DFT results

rev-vdW-DF2 run on hexagonal ordered W0.5Mo0.5Te2 [P-6m2] finished: lattice constant a = 3.535 Å, lattice constant c = 14.09 Å
r²SCAN+D3(BJ)-ATM run on orthorhombic MgGeN2 [Pna21], (100) surface, 5.5 Å film finished: ionization potential = 5.08 eV
PBEsol run on In2PBr [Pmn21] finished: transverse speed of sound in a polycrystal = 1.628 km/s, elastic Debye temperature = 181.0 K
PBE run on orthorhombic Ti5C2N3 [Immm], (0 1 0) slab, 4.3 Å slab finished: density of states within about 0.2 eV of the Fermi level = 0.416 states/eV per atom
WC run on cubic CsKSe [F-43m], (1 1 0) slab, 14.2 Å slab finished: calculated smallest direct gap = 1.762 eV
PBE run on rhombohedral CdZnSeTe [R3m], (11-20) slab, 6.6 Å slab finished: mean distance to the nearest neighbour = 2.534 Å, distance between the film's outermost nuclei = 4.711 Å, shortest distance between two atoms = 2.407 Å
PET-OMat-S+D3(BJ) (machine-learned potential) run on monoclinic Sn2GeSSe5 [Cm] finished: bulk modulus = 34 GPa
LDA run on rhombohedral InGaPAs [R3m], (11-20) slab, 6.1 Å slab finished: surface energy = 0.73 J/m²